amorphous multicomponent oxide with In, Ga and Zn cations in a mole ratio of 5:1:6, O atom (neighbours Zn at 1.86 Å (which has 3 O), In at 2.07 Å (4 O), In at 2.11 Å (5 O); 2.5 Å from the defect) at an O vacancy holding one H (charge +1; as H on metal; the missing O was bonded to 3 In and 1 Ga; nearest metals Ga at 1.7 Å, In at 2.4 Å, In at 2.4 Å, In at 2.8 Å and Zn at 3.5 Å) by r²SCAN (remark: not checked against measurements; a learned potential made the glass; without the cell's charged background, about 0.2 eV higher per unit of positive charge; with the core hole its sign may differ) → O 1s XPS binding energy shift (initial-state approximation) referenced to the mean of all O sites in the defect-free film 0.10 eV, initial-state ΔBE(O 1s) vs. the same atom without the defect 0.51 eV
Al₇BN₈ (#8), W incorporated on the B sublattice, atomically ordered alloy by r²SCAN (remark: this charge state isn't settled) → distance between W and its nearest neighbor N in the 0 charge state 2.06 angstrom, W dopant offset from the lattice site at q = 0 0.29 angstrom
unsupported 6-cation-layer (010) slab cleaved from ferroelectric o-ZrO₂ (Pca21), polarization along c, H₂O adsorbed on both sides, 4 per side per 27 Å² surface cell by HSE06 on r²SCAN+rVV10 geometries (remark: not checked against measurements; the bare film is only metastable; some molecules are loosely bound and turn easily; sensitive to the arrangement of H) → ΔIP vs. bare film (bulk VBM reference, mean of both surfaces) 0.27 eV
a single In adatom on monolayer 1T-PtSe2 by r²SCAN+rVV10 (remark: may depend on the cell and k-mesh) → shortest distance to an Se atom at the most stable adsorption site 2.99 angstrom, elevation above the unadsorbed surface's outermost atom at the energetically lowest site 2.13 angstrom, Bader charge at the preferred adsorption site 0.62 e, abs(μ_spin) on the adatom (Hirshfeld, lowest site) 0.00 Bohr magnetons
scandium trialuminide (#221), L1_2, strain applied along the (110) plane normal, no lateral relaxation by r²SCAN (remark: not checked against measurements; in r2SCAN an instability sets in before the peak) → theoretical strength in uniaxial strain, taken at the first true-stress peak 16.0 GPa, engineering tensile strain at peak stress 36 %, ideal strength divided by the uniaxial-strain modulus 0.076
O loss from MoOCl₄* to form MoCl₄* and O* on the Si-terminated (112) facet of tetragonal-phase MoSi₂ already carrying 16.9 Si adatoms per nm², A = 1.24 nm² by optB88-vdW//rev-vdW-DF2 (remark: the same calculation in rev-vdW-DF2 missed its lab check on clean surfaces' barriers; the layer has a lower arrangement that the search missed; the surface itself rearranges; counts from the reactant's rearranged layer; only an estimate, as no saddle converged; the clean surface's value is doubtful) → change in transition-state energy from the clean surface, with both energies relative to the gas 0.05 eV
Ga₇AlAs₈ (#216), Zr incorporated on the Ga sublattice, ordered-alloy host, Wyckoff position 24g, coordinated by 4 As atoms (mean bond length 2.46 Å) by DD-RSH-CAM (remark: spin-orbit coupling matters here, and is left out; less sure for a partly filled d or f shell; this method missed its lab check) → (+1/0) thermodynamic transition level above the valence band edge 1.14 eV, donor ionization energy (+1/0) 0.57 eV
SiH₂Cl₂* → SiH₂Cl* + Cl* on CoSi₂(111), Si-terminated, 1.8 PF₃ nm⁻² precoverage, A = 1.12 nm² by optB88-vdW//rev-vdW-DF2 (remark: the same calculation in rev-vdW-DF2 missed its lab check on clean surfaces' barriers) → barrier height from the adsorbed reactant to the transition state 0.81 eV, activation energy of the reverse reaction from the separately adsorbed products 1.26 eV, transition-state energy referenced to the vapour-phase reactant 0.26 eV
reduction [Ni(NH₃)₆]³⁺ + e⁻ = [Ni(NH₃)₆]²⁺ in aqueous solution by LC-ωPBE-D3(BJ)/SMD//B3LYP-D4 with no outer waters and a literature proton hydration energy (remark: the same calculation in ωB97M-V/SMD missed its lab check; the method's mean absolute error on like measurements is 0.44 V) → standard reduction potential vs. SHE 1.51 V
slab of Si₀.₅Ge₀.₅(100)-(2×1) with one H at each end of every surface dimer, recoil ejection of H from the surface, 3.707 eV H recoil perpendicular to and away from the surface, site 0.08 Å below the outermost atom, 1 H–Si surface bond, cell area 1.22 nm², 0 K, one run by r²SCAN molecular dynamics → hydrogen height increase Δh at 2.13 fs 0.53 angstrom, hydrogen height increase Δh at 4.91 fs 1.05 angstrom, hydrogen height increase Δh at 9.06 fs 1.56 angstrom, hydrogen height increase Δh at 14.97 fs 2.06 angstrom
a-Ga-Zn-O (cation ratio Ga:Zn = 1:1), Ga atom (bonded to 5 O; to 4 O without the defect; 3.92 Å from the defect) at interstitial H (charge -1; as a hydroxyl; nearest metals Ga at 2.5 Å, Zn at 2.6 Å, Zn at 2.7 Å, Ga at 2.7 Å and Ga at 3.6 Å) by r²SCAN (remark: not checked against measurements; a learned potential made the glass; metals trap two of the electrons; includes a lasting rearrangement of the glass; without the cell's charged background, about 0.2 eV higher per unit of positive charge; with the core hole its sign may differ) → Ga 1s XPS binding energy shift (initial-state approximation) referenced to the mean of all Ga sites in the defect-free film -0.56 eV, initial-state ΔBE(Ga 1s) vs. the same atom without the defect -0.28 eV
CH₃CCH₂(ads) on the mixed Ni–Si termination of NiSi(010) (unit cell edges b < a < c) by rev-vdW-DF2 → net Bader charge of the adsorbate -1.40 e, ΔΦ (after minus before adsorption) at one adsorbate per 1.16 nm² -0.31 eV, highest harmonic vibrational frequency of the adsorbate 2990 1/cm
amorphous multicomponent oxide with In, Ga and Zn cations in a mole ratio of 2:1:2, Ga atom (bonded to 4 O; 3.44 Å from the defect) at an O vacancy holding one H (charge +1; as H on metal; the missing O was bonded to 2 In and 1 Zn; nearest metals In at 2.1 Å, Zn at 2.5 Å, Zn at 2.6 Å, In at 2.7 Å and Zn at 3.2 Å) by LAK on r²SCAN geometries (remark: such values missed their lab check; a learned potential made the glass) → C_Q (e²qQ/h) of ⁷¹Ga 14.5 MHz
wurtzite gallium mononitride (#186), Sn–Cd defect pair (Sn(Ga)–Cd(Ga)), charge +1, spin 1/2, about Cs symmetry, nucleus: Sn with 4 N at 2.02 to 2.05 Å, part of the defect, 5.2 Å from the atom with the most spin by PBEsol on HSE06 geometries → spin density integrated over the atom's Voronoi cell 0.001 electrons
OH/H-terminated Si(100)-(2×1) (one of each per dimer, all OH on the same side of the dimer row), N atom (in a molecule with no bond to the surface; bonded to 3 H; accepting an H bond from O, donating an H bond to O) of intact adsorbed NH3, θ = 0.85 nm⁻² by PBEsol ΔSCF on r²SCAN+rVV10 geometries (remark: not checked against measurements; the surface is metastable, as it has a lower form) → N 1s core-level shift with respect to N bound to 3 H atoms in gaseous NH₃ -1.40 eV
corundum (aluminum(III) oxide), H–F defect pair (Hᵢ–F(O)), net magnetization 1 μB (q = +3), 0 μB (q = +2), metastable geometry for q = +3 by HISS + one-dimensional multiphonon theory with HSE06 coupling (remark: the pair isn't bound at some charges; the repulsion is overstated; such values missed their lab check badly, and real capture can be far faster) → direct multiphonon hole capture cross-section at 300 K, charge state +2 6e-22 cm²